pristine molybdenum (110) substrate, O atom (bonded to Ru, and to 3 Mo of the surface; one of 3 alike) of intact adsorbed RuO4, surface coverage 0.89 nm⁻²
functional: r2SCAN+rVV10
remark: partly dissociated, with a bond stretched by over 18%; at best metastable, as a reacted form is lower
oxygen–ruthenium bond length: 2.08 angstrom
min. O-Mo bond length (to surface): 2.07 angstrom
maximum bond length r_max(O–Mo_surf): 2.19 angstrom
height above the topmost non-hydrogen atom of the adsorbate-free surface: 1.3 angstrom